Calculated properties

compound; symmetry; case; functional; remark; result
ligand redistribution WH2Br3(g) + AlH3(g) → WH3Br2(g) + AlH2Br(g); -; -; transition-state theory with Eckart tunneling on PW6B95-D3(BJ)//ωB97X-D3(BJ); "not checked against measurements; in ωB97M-V at 300 °C it's limited by collisions, so only an upper bound; overstated, as the saddle lies below the reactants; the pair may be trapped as a complex; strong spin-orbit coupling is left out"; "log10 rate constant (cm3 molecule-1 s-1, 100 °C, high-P limit) -9.4; log10 rate constant (cm3 molecule-1 s-1, 200 °C, high-P limit) -9.3; log10 rate constant (cm3 molecule-1 s-1, 300 °C, high-P limit) -9.3; log10 rate constant (cm3 molecule-1 s-1, 400 °C, high-P limit) -9.3"
the aqueous oxidation of the Si-Si bond of SiH(OSiH3)(SiH3)-SiH3 (a cluster model of silicon's native oxide) by H2SO5; -; 3 further explicit waters, etchant at 1 mol/L, its parts already together, multistep oxidation; r2SCAN-D4/SMD//B3LYP-D4; this method missed its lab check; "ΔG‡(25 °C, largest rise from reactants or any earlier minimum) 101.1 kJ mol⁻¹; log10 of the Eyring rate constant per bond (s⁻¹) at 25 °C and 1 M preassociated etchant -4.9"
bare CoSi2(111), ending in a Si-Co-Si trilayer; -; "C atom (in a molecule with no bond to the surface; bonded to 2 H, C and Ga; one of 3 alike) of intact adsorbed GaEt3, coverage 0.91 per nm²"; PBEsol ΔSCF on r2SCAN+rVV10 geometries; "its lab check passed, but had no case like this; at best metastable, as a reacted form is lower; a charge-transfer final state, so the main line may lie higher"; E_B(C 1s) (E_F = 0, calibrated to one experimental line) 282.45 eV
silicon carbide; P63mc; nitrogen interstitial at the 30-degree Si-core basal-plane Shockley partial, 4H polytype, Burgers vector 1/3⟨1-100⟩, line along ⟨11-20⟩, glide plane (0001), core structure: glide set, with its core atoms paired along the line, one defect per 12.3 Å of line; r2SCAN; this method missed its lab check in Si; "defect–dislocation binding energy at midgap E_F, q = +1 at the core and q = 0 in the bulk, positive for attraction 2.07 eV; binding energy to the dislocation in charge state +1 (positive = attractive) 2.80 eV; binding energy to the dislocation in charge state 0 (positive = attractive) 1.75 eV; binding energy to the dislocation in charge state -1 (positive = attractive) 2.00 eV"
H/InN(0001); -; reaction GaCl(g) + H* → GaHCl* (insertion in a surface bond) at a surface In atom, 75% H coverage of the top-layer atoms, lateral cell area 1.30 nm²; r2SCAN+rVV10; not checked against measurements; "activation barrier relative to the adsorbed state 1.20 eV; saddle-point energy relative to the separated reactants -0.63 eV; backward reaction barrier 1.42 eV"
MoCl5 adsorbed on fluorinated monoclinic HfO2(001), with 7.6 bridging F per nm²; -; coverage 0.95 per nm², intact; HSE06-D3//r2SCAN+rVV10; "not checked against measurements; one of several forms of this termination; the surface is metastable, as it has a lower form"; adsorption energy E_ads (negative = exothermic) -1.88 eV
the gas-phase protolysis Ta(OH)3F2 + H2O → Ta(OH)4F + HF; -; -; ωB97M-V//ωB97X-D3(BJ); this method missed its lab check on transition metals' reaction enthalpies; "enthalpy of reaction at 298 K 37.5 kJ mol⁻¹; Δ_rG(100 °C, 1 bar) 43.8 kJ mol⁻¹; Δ_rG(200 °C, 1 bar) 45.2 kJ mol⁻¹; Δ_rG(300 °C, 1 bar) 46.5 kJ mol⁻¹; Δ_rG(400 °C, 1 bar) 47.5 kJ mol⁻¹"
polar orthorhombic (Pca21) HfO2 with Be on 3.12% of the cation sites and compensating vacancies on 1.56% of the O sites; -; (111) epitaxial film, biaxial strain of +2%, alloy modelled by one Hf31BeO63 SQS, spatially uniform switching via a tetragonal structure; r2SCAN+rVV10; the tetragonal structure is distorted; "mean anion–cation relative displacement 0.488 angstrom; Z* of an anion averaged over its travel -1.93 e"
phosphorus vacancy near the heterointerface of pseudomorphic In0.5Ga0.5P grown on GaAs(001); -; 0.7 Å from interface 1 on the In0.5Ga0.5P side, at a site with 3 Ga and 1 In nearest neighbours; HSE06; "one site in one model; one charge is only metastable; includes a wider rearrangement of the stack; not converged with the cell's size; this method missed its lab check; includes rebonding"; 1D configuration coordinate offset ΔQ, charge states -1/-3 10.0 amu^½ Å
bare molybdenum (110) substrate; -; band of the umbrella of CH3 bonded to O (one mode per cell) at the reacting site before the step OMe* + H* → MeOH (earlier: MeOH dissociates at a bond to H), lateral cell size 1.1 nm²; r2SCAN+rVV10; such values missed their lab check in r2SCAN+rVV10; "harmonic normal-mode frequency 1443 1/cm; harmonic freq. (deuterated, H → D) 1084 1/cm"
diamond cubic Si; Fd-3m; Sn on Si's site next to Zn on Si's site, in its lowest form at each charge; r2SCAN; -; "charge-state -2 relaxation volume, Fermi level pinned to the valence band edge 12.4 Å3; defect relaxation volume in charge state -2 at E_F = E_CBM 18.1 Å3; biaxial strain coefficient of the formation energy ((001) plane, tensile strain positive) in charge state -2, Fermi energy at the valence-band maximum -95 meV/%; minimum ∂E_form/∂ε over orientations, uniaxial tension along [110] with lateral relaxation, charge state -2, Fermi level at E_v -48 meV/%; upper limit over orientations of the formation energy vs. tensile strain slope, uniaxial stress along [110], charge -2, Fermi energy at the valence band edge -41 meV/%"
pentatitanium trisilicide; P63/mcm; interstitial B (B_{i}) diffusion; PBEsol on rescaled r2SCAN geometries; not checked against measurements; "diffusion barrier along [001] without ZPE correction 2.86 eV; activation energy for migration parallel to [001] including r2SCAN zero-point energy 2.83 eV"
ferroelectric Pca2_1 Hf0.5Zr0.5O2(001) film sandwiched between Mo(110) electrodes under short-circuit conditions; -; 8 cation layers thick, ordered cation sublattice, bcc Mo matched to the film's in-plane cell, single-domain model with abrupt interfaces, polarization taken relative to cubic fluorite, Ru-substituted first electrode plane at the top interface, polarization pointing away from that interface; RPBE on r2SCAN+rVV10 geometries; not checked against measurements; E_⊥ in the film (normal to the film plane, negative if opposing P) -2.0 MV/cm
hydroxylated (101) face of α-cristobalite SiO2 with 4.9 OH nm⁻² present as single silanols; -; "band of the bend of OH bonded to Si (mixed with the Si-O stretch of OH bonded to Si; the lower in wavenumber of 2 such; 3 modes per cell) at the reacting site before the step O-MoOCl3* + H → O-MoOCl2* + HCl (earlier: MoOCl4 binds at O-H and loses Cl as HCl), lateral cell size 1.6 nm²"; r2SCAN+rVV10; -; contribution of the assigned motion to the band 66 %
Nb at the Σ11 (113)[1-10] symmetric tilt grain boundary in fcc Cu; -; one solute atom per 0.85 nm²; r2SCAN; only its sign was checked against measurements; "Rice-Wang embrittlement energy per solute atom, signed negative for embrittlers and positive for cohesion enhancers, solute at its lowest-energy site on either fracture surface 0.01 eV; ΔW_sep per unit area with the solute on its preferred fracture surface, at the most stable site 0.00 J m⁻²"
aqueous cleavage of the Sn-O bond of Sn(CH3)(OH)2-OSn(OH)2CH3 (a cluster model of a tin-oxo resist) by oxalic acid; -; microsolvated by 3 extra waters, 1 mol/L etchant, metal binds the entering ligand first; ωB97M-V/SMD//B3LYP-D4; "this method missed its lab check; the vibrations don't confirm a saddle; includes the metal's uptake of water; the metal may hold too few waters; forms with a further bridge, which can be much lower, were left out"; G(TS2) − ΣG(isolated reactants) for the Sn–O bond-forming step at 25 °C -40.3 kJ mol⁻¹
SiHCl2 adsorbed on Si-terminated IrSi(011) (axes b < a < c) precovered with 2.5 CH2CHCH2 per nm²; -; simulation cell of 1.57 nm² in the surface plane; rev-vdW-DF2; this method missed its lab check on clean surfaces; E_form (ref. HCl(g), SiH4(g), H2(g)) -2.84 eV
amorphous oxide of Ga and Zn in the atomic ratio 1:5; -; "Zn atom (bonded to 4 O; 3.51 Å from the defect) at an O vacancy (charge +2; the missing O was bonded to 1 Ga and 2 Zn; nearest metals Zn at 1.8 Å, Zn at 1.8 Å, Ga at 2.9 Å, Zn at 3.1 Å and Zn at 3.5 Å)"; HSE06 on r2SCAN geometries; "such values missed their lab check; a learned potential made the glass"; ⁶⁷Zn quadrupolar coupling constant C_Q -21.0 MHz
HfN; Fm-3m; dissolved Nb, rich limits set by the pure elements or spontaneous vacancies, ignoring other compounds; RPBE on r2SCAN geometries; the same calculation in r2SCAN missed its lab check; "Hf-rich equilibrium activation enthalpy of diffusion via V_Hf, with its most stable site as the zero of energy 5.02 eV; Q (V_Hf mechanism, equilibrium, N-rich, from the most stable site) 4.26 eV"
H3PO4-facilitated splitting of the Si–N linkage of Si(NH2)3-NH2 (a molecular model of silicon nitride) by water in aqueous media; -; 3 additional explicit H₂O, etchant at 1 mol L⁻¹, associative reaction path; LC-ωPBE-D3(BJ)/SMD//B3LYP-D4; this method missed its lab check; "activation free energy from the separated reactants to the first transition state (Si–O bond formation) at 25 °C -3.3 kJ mol⁻¹; Gibbs free energy of the first intermediate (adduct) relative to the separated reactants at 25 °C -23.1 kJ mol⁻¹; relative free energy at 25 °C of the adduct formed as the second intermediate, with the sum of the isolated reactants set to zero -78.0 kJ mol⁻¹; Gibbs free energy of TS3 (H transfer) relative to the separated reactants at 25 °C -74.0 kJ mol⁻¹"
dinickel silicide; Pnma; isostructural with Co2Si, axes chosen so that b < a < c, pulled parallel to [001], only the axial stress nonzero; r2SCAN; -; "stored elastic energy at 1% elongation 0.8 meV/atom; stored elastic energy at 2.5% elongation 4.9 meV/atom; stored elastic energy at 5% elongation 17.3 meV/atom; stored elastic energy at 7.5% elongation 34.9 meV/atom; stored elastic energy at 10% elongation 55.2 meV/atom; stored elastic energy at 12.5% elongation 76.5 meV/atom"
neutral aqueous hydrolysis of Ge(SiH3)(OH)2–SiH3 (a cluster mimicking SiGe) at the Ge–Si bond; -; pure water, 6 explicit water molecules added, direct reaction, no adduct formed; PBE0-D3(BJ)/SMD//B3LYP-D4; "this method missed its lab check; in ωB97M-V/SMD it lies below a neighboring minimum, so is no barrier from that side"; G(TS2, 2 H transfers) − G(separated reactants) at 25 °C 126.1 kJ mol⁻¹
wurtzite-type AlN with beryllium substituted on 12.5% and zirconium on 12.5% of the cation sites; -; zero stress, single Al36Be6Zr6N48 SQS, lowest-energy unconstrained switching path found, 48 f.u. reversed; HSE06 on r2SCAN+rVV10 geometries; not checked against measurements; switching barrier E_b 53.0 meV per formula unit
hydroxyl-covered α-phase Al2O3(1-102), terminal OH 4.1 nm⁻², bridging OH 4.1 nm⁻²; -; etch step *Al + *OH + HF(g) + HF(g) → *Al-F + HF(g) + H2O(g) (HF turning OH into H2O, with a second HF as the proton's relay), periodic slab with a lateral area of 1.22 nm²; HSE06-D3(BJ)//r2SCAN+rVV10; -; "calculated E_gap (thin slab, incl. surface states, before reaction) 6.15 eV; position of the slab's highest filled level prior to reaction, with the vacuum level set to zero -7.38 eV; lowest unoccupied level of the slab relative to the vacuum level before reaction -1.23 eV; calculated band gap E_g of the thin slab after reaction (surface states included, any gas-phase product removed) 6.17 eV; top of the slab's occupied states relative to vacuum at the end of the step, with any evolved gas removed -7.64 eV; position of the slab's lowest empty electronic level after the step and loss of any gaseous product (vacuum level set to zero) -1.47 eV"
SiHCl2 adsorbed on Si-terminated NbSi2(10-12) precovered with 6.5 Br per nm²; -; simulation cell of 1.53 nm² in the surface plane; optB88-vdW//rev-vdW-DF2; "the same calculation in rev-vdW-DF2 missed its lab check on clean surfaces; the surface itself rearranges"; "E_form (ref. HCl(g), SiH4(g), H2(g)) -1.44 eV; adsorption energy penalty vs. the clean surface (positive = weaker binding) 1.06 eV"
Zn substituting for Si near the a-SiO2/a-InGaZnO4 interface; -; 2.1 Å from interface 2 in a-SiO2, coordinated by 4 O; HSE06; "one site in one model; includes a wider rearrangement of the stack; involves a charge at which the stack's own anions bond to each other; not converged with the cell's size; this method missed its lab check"; "effective correlation energy U_eff at charge state 0 2.71 eV; effective correlation energy U_eff at charge state -1 -0.07 eV"
reaction AlCl3* → AlCl2* + Cl* on Al-terminated θ-CuAl2(001) precovered with 2.2 hfac per nm²; -; 1.83 nm² cell, hfac: hexafluoroacetylacetonate; rev-vdW-DF2; "this method missed its lab check on clean surfaces' barriers; the layer rearranges into a lower form than its reference; the surface itself rearranges; counts from the reactant's rearranged layer; the search may have missed a lower arrangement of the layer"; activation energy (E_a) relative to the adsorbed reactant state 0.36 eV
trimolybdenum silicide; Pm-3n; bound C–vacancy pair, with the vacancy on the Si site,, vacancy creation plus C insertion beside 6 Mo, CH4 dissociating to supply C and give off H2, removed Si at the pure element's chemical potential; RPBE on rescaled r2SCAN geometries; not checked against measurements; "E_sol (no ZPE) 5.87 eV; heat of solution with the ZPE correction calculated in r2SCAN 5.27 eV"
2H-molybdenum disulfide; P63/mmc; Nb_{Mo}-v_{S}, 2H polytype, at the measured lattice, charge -1, atom: S with 2 Mo at 2.37 Å and 1 Nb at 2.41 Å, 2.4 Å from the defect; r2SCAN ΔSCF; such values missed their lab check, which had only other elements; "ΔE_B(S 2p) relative to the perfect crystal -0.72 eV; S 2p BE shift due to initial-state effects, relative to the perfect lattice -0.80 eV; final-state contribution to the S 2p core-level shift relative to the perfect crystal 0.08 eV"
Si vacancy near the interface of a HfO2/SiO2 bilayer on Si0.75Ge0.25(001) strained to match Si; -; 7.3 Å into the Si0.75Ge0.25 from interface 4, the lower (001) face of Si0.75Ge0.25 against SiO2, site bonded to 1 Ge + 3 Si; HISS; "one site in one model; a nearby site is lower; a lower state of another sort isn't counted; includes a wider rearrangement of the stack; the carrier is trapped on other atoms nearby; not converged with the cell's size; the same calculation in HSE06 missed its lab check"; effective correlation energy U_eff at charge state 0 0.51 eV
HF adsorbed on Si-terminated PtSi(011) (axes b < a < c) precovered with 5.7 F per nm²; -; simulation cell of 1.58 nm² in the surface plane; optB88-vdW//rev-vdW-DF2; "the same calculation in rev-vdW-DF2 missed its lab check on clean surfaces; the surface itself rearranges; the layer rearranges into a lower form than its reference"; "E_ads (negative if bound) -0.33 eV; adsorption energy penalty vs. the clean surface (positive = weaker binding) -0.08 eV"
a single Ni adatom at a close-packed step of Ta(110); -; -; transition-state theory on r2SCAN+rVV10 with PBEsol's prefactor; "this method missed its lab check on barriers; the program warned about an electronic state; the slab's magnetism may be an artefact"; "Γ_hop per path for step descent at 25 °C 2.7e-09 s⁻¹; Γ_hop per path for step descent at 100 °C 4.2e-05 s⁻¹; Γ_hop per path for step descent at 250 °C 2.5 s⁻¹; Γ_hop per path for step descent at 400 °C 1100 s⁻¹"